Simulation summary

At the HSE level, NbAlCa2O6 (space group I4/m) (remark: doubtful) shows an orientationally averaged effective hole mass (harmonic average) of 1.651 m_0. According to r²SCAN, AuK3RbICl2 (space group Pm) (remark: doubtful) has an orientationally averaged effective hole mass (harmonic average) of 1.679 m_0. At the GGA-PBEsol level, CuRb2KO2 (space group I4/mmm) (remark: doubtful) shows an orientationally averaged effective hole mass (harmonic average) of 2.720 m_0. At the r²SCAN level, Ba2O8I3Br (space group C2) shows an orientationally averaged effective hole mass (harmonic average) of 1.392 m_0 and a highest phonon frequency at q = 0 for the cell used in the calculation of 736.6 cm^-1. At the WC level, IrTaSi (space group F-43m) shows an orientationally averaged effective hole mass (harmonic average) of 0.700 m_0. According to r2SCAN+D4, Mg3Te2S (space group Cc) (remark: doubtful) has an orientationally averaged effective hole mass (harmonic average) of 0.742 m_0. At the r²SCAN level, NaAlSnTe3Se (space group P1) (remark: doubtful) shows an orientationally averaged effective hole mass (harmonic average) of 1.130 m_0. According to GGA-PBEsol, Tl2SCl6 (space group Immm) has an orientationally averaged effective hole mass (harmonic average) of 1.152 m_0, a Hill shear modulus of 9.83 GPa, a polycrystalline Young's modulus (Hill) of 25.33 GPa, a Hill-averaged Poisson ratio of 0.288 and an isotropic aggregate V_P of 2.607 km s⁻¹. According to r²SCAN, Zn3HgCdTe5 (space group R3m) has an orientationally averaged effective hole mass (harmonic average) of 0.212 m_0. At the rSCAN level, Cu3RbTeSe (space group P3m1) shows an orientationally averaged effective hole mass (harmonic average) of 0.525 m_0. At the WC level, SnThK2S4 (space group P2/m) shows an orientationally averaged effective hole mass (harmonic average) of 0.591 m_0. According to r²SCAN, CaSrBa2S4 (space group P2/m) has an orientationally averaged effective hole mass (harmonic average) of 0.643 m_0. According to GGA-PBEsol, Al4AsSb3 (space group Amm2) has an orientationally averaged effective hole mass (harmonic average) of 0.195 m_0, a Hill shear modulus of 30.67 GPa, a polycrystalline Young's modulus (Hill) of 78.05 GPa, a Hill-averaged Poisson ratio of 0.272 and a Vickers hardness H_V from an empirical formula of 4.632 GPa. At the r²SCAN level, GaK3P2O8 (space group C2/m) (remark: doubtful) shows an orientationally averaged effective hole mass (harmonic average) of 1.962 m_0. According to GGA-PBEsol, ScGaF6 (space group R-3) (remark: doubtful) has an orientationally averaged effective hole mass (harmonic average) of 4.520 m_0. According to AM05, Bi2RbKS4 (space group C2) has an orientationally averaged effective hole mass (harmonic average) of 3.147 m_0. According to r²SCAN, ScLuO4 (space group Cm) (remark: doubtful) has an orientationally averaged effective hole mass (harmonic average) of 2.075 m_0. At the GGA-PBEsol level, AuAgCs3Cl2Br3 (space group I4mm) shows an orientationally averaged effective hole mass (harmonic average) of 2.077 m_0 and a highest phonon frequency at q = 0 for the cell used in the calculation of 190.0 cm^-1. According to r²SCAN, Ag3SbSe3 (space group R3c) has an orientationally averaged effective hole mass (harmonic average) of 0.394 m_0. At the r²SCAN level, LaSr2NaTe4 (space group P2/m) shows an orientationally averaged effective hole mass (harmonic average) of 0.525 m_0. According to GGA-PBEsol, Na2KCsS2 (space group P4mm) has an orientationally averaged effective hole mass (harmonic average) of 1.290 m_0, a Hill shear modulus of 10.62 GPa, a polycrystalline Young's modulus (Hill) of 27.75 GPa, a c11 of 44.48 GPa and a c12 of 7.87 GPa. According to LDA, TiCs2TeO6 (space group Fm-3m) has an orientationally averaged effective hole mass (harmonic average) of 1.314 m_0. According to EV93, Sn2Pb2Te3Se (space group Cm) (remark: doubtful) has an orientationally averaged effective hole mass (harmonic average) of 0.095 m_0. According to GGA-PBEsol, ZnCdMgTeO6 (space group R3) has an orientationally averaged effective hole mass (harmonic average) of 2.420 m_0, a Hill shear modulus of 63.50 GPa, a polycrystalline Young's modulus (Hill) of 165.4 GPa, a c11 of 268.0 GPa and a c12 of 124.5 GPa. At the LDA level, Mg2SeBr2 (space group P-3m1) shows an orientationally averaged effective hole mass (harmonic average) of 0.504 m_0. According to HLE16, Rh2Hf2AsP (space group P-4m2) has an orientationally averaged effective hole mass (harmonic average) of 0.268 m_0. According to HLE17, Al2CaSe4 (space group I422) has an orientationally averaged effective hole mass (harmonic average) of 1.258 m_0. At the WC level, SnSiO4 (space group C222_1) (remark: doubtful) shows an orientationally averaged effective hole mass (harmonic average) of 3.915 m_0. At the TPSS level, YAgSSe (space group R3m) shows an orientationally averaged effective hole mass (harmonic average) of 0.339 m_0. At the GGA-PBEsol level, MgNaSb (space group F-43m) shows an orientationally averaged effective hole mass (harmonic average) of 0.222 m_0, a Hill shear modulus of 20.95 GPa, a polycrystalline Young's modulus (Hill) of 52.12 GPa, a c11 of 62.25 GPa and a c12 of 19.82 GPa. At the r²SCAN level, Zn3S2Te (space group I-4m2) (remark: doubtful) shows an orientationally averaged effective hole mass (harmonic average) of 0.327 m_0. At the GGA-PBEsol level, BiScKCsSe4 (space group P2/m) shows an orientationally averaged effective hole mass (harmonic average) of 0.711 m_0, a Hill shear modulus of 22.52 GPa, a polycrystalline Young's modulus (Hill) of 56.67 GPa, a Hill-averaged Poisson ratio of 0.259 and an isotropic aggregate V_P of 3.619 km s⁻¹.